First-principles data

ordered In$_{0.5}$Ga$_{0.25}$Al$_{0.25}$Sb [Cm, monoclinic], (010) facet, thickness t = 9.1 Å by DFT-r2SCAN → surface energy σ 0.5 J m-2
NbNi3 [Pmmn], (100) surface, 8.4 Å film by DFT (LDA) (remark: doubtful: it includes the strain energy of another functional's geometry) → surface energy σ 2.6 J m-2
Fe$_3$Co$_2$Al [P4/mmm, tetragonal], (110) facet, thickness t = 5.9 Å by DFT-PBEsol → surface energy σ 2.4 J m-2
ZrN [P6$_3$/mmc, hexagonal], (10$\bar{1}$0) facet, thickness t = 5.5 Å by DFT-PBE → surface energy σ 1.9 J m-2
alpha-HGaO$_2$, (010) facet, thickness t = 4.5 Å by DFT-PBE (remark: doubtful: it includes the strain energy of another functional's geometry) → surface energy σ 1.2 J m-2
ordered ZnS$_{0.75}$Te$_{0.25}$ [P3m1, trigonal], (11$\bar{2}$0) facet, thickness t = 9.8 Å by RPBE (remark: doubtful: it includes the strain energy of another functional's geometry) → surface energy σ 0.2 J m-2
WN [P6$_3$mc, hexagonal], (10$\bar{1}$0) facet, thickness t = 7.5 Å by DFT-PBE (remark: doubtful: it includes the strain energy of another functional's geometry) → surface energy σ 1.3 J m-2
C40 TaSi$_2$ [P6$_2$22, hexagonal], (0001) facet, thickness t = 11.0 Å by DFT-PBE → surface energy σ 2.4 J m-2